We ran mBEEF on ScHf3C2Te2 (No. 156) and found that its V/N is 17.2 Å³/atom.